| formula | case | method | remark | molar reaction entropy ΔrS at T = 298 K and p = 1 bar [J/(mol K)] | vibrational zero-point term in ΔrH [kJ/mol] |
|---|---|---|---|---|---|
| silyl-transfer reaction RhCl3 + SiH4 → Rh(SiH3)Cl2 + HCl in the gas phase | - | ωB97X-D3(BJ) | a ground state's spin is unsure | 22.6 | -0.8 |
| formation of Sn(SiClF2)Cl3 from SnCl4 and SiF2 via gas-phase insertion | - | ωB97X-D3(BJ) | - | -150.0 | 7.6 |
| the gas-phase oxidative addition RhH(CO)3 + NH3 → RhH2(NH2)(CO)3 | - | ωB97X-D3(BJ) | - | -137.5 | 3.9 |
| the gas-phase protolysis MnCp2 + N2H4 → Mn(NH2NH)Cp + CpH | - | ωB97X-D3(BJ) | a ground state's spin is unsure | 39.3 | -5.1 |
| gas-phase reaction Ru(TMM)(CO)2 + N2H4 → Ru(NH2)2(TMM)(CO)2 | tmm: trimethylenemethane | ωB97X-D3(BJ) | a species has a lower, rearranged form | -131.6 | -14.3 |
| gas-phase reaction Hf(N(CH3)2)4 + Si(NH2)4 → Hf(NHSi(NH2)3)(N(CH3)2)3 + HN(CH3)2 | second reactant: a molecular model of an amino group; surface modeled: silicon nitride | ωB97X-D3(BJ) | the new group bends back onto the metal, which a surface may not allow | 0.7 | 3.7 |
| the gas-phase abstraction SiH2Cl2 + H → SiH2Cl + HCl | - | ωB97X-D3(BJ) | - | 47.7 | 7.3 |
| gas-phase ligand exchange via proton transfer Zn(C2H5)2 + (CH3)2NNH2 → Zn(CH3N(CH3)NH)(C2H5) + C2H6 | - | ωB97X-D3(BJ) | - | -17.1 | -2.3 |
| ligand-exchange pathway from WO2Cl2 + AlI3 to WO2ClI + AlClI2 in the gas phase | - | ωB97X-D3(BJ) | - | 16.9 | -0.1 |
| gas-phase silylation Pt(CH3)3Cp + Si2H6 → Pt(SiH3)(CH3)2Cp + SiH3CH3 | - | ωB97X-D3(BJ) | - | -9.4 | 2.1 |
| the gas-phase ligand exchange Ru(C2H5)Cp(CO)2 + AlCl3 → RuCpCl(CO)2 + Al(C2H5)Cl2 | - | ωB97X-D3(BJ) | - | 23.3 | -3.2 |
| gas-phase reaction Hf(MeCp)2(CH3)2 + Si(NH2)4 → Hf(NHSi(NH2)3)(MeCp)2(CH3) + CH4 | second reactant: a molecular model of an amino group; surface modeled: silicon nitride | ωB97X-D3(BJ) | - | -34.8 | -0.6 |
| gas-phase reaction Si(CH3)2(N(CH3)2)2 + B(OH)(OSiH3)2 → Si(CH3)2(N(CH3)2)(OB(OSiH3)2) + HN(CH3)2 | second reactant: a molecular model of boron's hydroxyl; surface modeled: silica | ωB97X-D3(BJ) | - | -5.8 | 2.0 |
| silyl-transfer reaction Al(CH3)2Cl + SiHCl3 → Al(SiCl3)(CH3)Cl + CH4 in the gas phase | - | ωB97X-D3(BJ) | - | -17.6 | 3.8 |
| ligand-exchange pathway from VOCl3 + AlH3 to VH(O)Cl2 + AlH2Cl in the gas phase | - | ωB97X-D3(BJ) | - | 28.8 | 3.2 |
| ligand-exchange pathway from ZrF4 + SiH2Cl2 to ZrClF3 + SiH2ClF in the gas phase | - | ωB97X-D3(BJ) | - | 16.5 | 1.1 |